DFT results

Calculations on Mn<sub>2</sub>RuC<sub>6</sub>N<sub>6</sub> [P-31m] with WC yield a largest local magnetic moment (spin contribution) of 4.329 μB.
With HSE12s, we obtain for Tl2LiMnH6 [P-3m1] a largest local magnetic moment (spin contribution) of 1.802 μB.
With DFT (r2SCAN), we obtain for FePd<sub>4</sub> [I4/m] (moments aligned in the same direction) a largest local magnetic moment (spin contribution) of 3.438 μB.
With hybrid DFT (HSE06), we obtain for manganese triiodide [P6<sub>3</sub>/mcm] (AFM ↑↓↑↓) a largest local magnetic moment (spin contribution) of 4.218 μB.
With hybrid DFT (HSE06), we obtain for CaNi3SiGe3O12 [R-3] a largest local magnetic moment (spin contribution) of 1.729 μB.
Calculations on C<sub>4</sub>H<sub>12</sub>Br<sub>4</sub>CuN<sub>2</sub> [C2/c] (9 GPa) with DFT (LDA) yield a largest local magnetic moment (spin contribution) of 0.386 μB.
Calculations on LiOsAs<sub>2</sub>O<sub>6</sub> [R3] with DFT (r2SCAN) yield a largest local magnetic moment (spin contribution) of 2.084 μB.
Calculations on Cr<sub>2</sub>SSe<sub>2</sub> [R-3m] with hybrid DFT (HSE06) yield a largest local magnetic moment (spin contribution) of 3.177 μB.
With DFT (r2SCAN), we obtain for VAu<sub>3</sub> [Pm-3m] (remark: doubtful) a largest local magnetic moment (spin contribution) of 2.872 μB.
With DFT (r2SCAN), we obtain for rubidium cobalt fluoride [P-3m1] a largest local magnetic moment (spin contribution) of 2.800 μB. When RbCoF3 (phase not stated) is measured, the ordered moment is 3 μB (for Co, 4.2 K).
With EV93, we obtain for NaTbSe<sub>2</sub> [R-3m] a largest local magnetic moment (spin contribution) of 5.742 μB.
With hybrid DFT (HSE06), we obtain for Cr<sub>4</sub>SnS<sub>8</sub> [F-43m] (moments aligned in the same direction) a largest local magnetic moment (spin contribution) of 3.026 μB.
With TASK, we obtain for LiCe<sub>2</sub>RuO<sub>6</sub> [C2/m] a largest local magnetic moment (spin contribution) of 1.150 μB.
Calculations on Na<sub>2</sub>AuCoO<sub>4</sub> [Pm] (under biaxial strain of -1% in the (100) plane) with hybrid DFT (HSE06) yield a largest local magnetic moment (spin contribution) of 1.784 μB.
With DFT-PBEsol, we obtain for NaAgMnTe<sub>2</sub> [Cm] a largest local magnetic moment (spin contribution) of 4.065 μB.
With BEEF-vdW, we obtain for V<sub>3</sub>NiN [Pm-3m] (fixed V<sub>3</sub>PtN cell) a largest local magnetic moment (spin contribution) of 0.000 μB, a Hill-averaged Poisson ratio of 0.312, a polycrystalline P-wave velocity of 6.872 km/s, an isotropic aggregate V<sub>S</sub> of 3.595 km/s and a Debye characteristic temperature from elastic data of 519.5 K.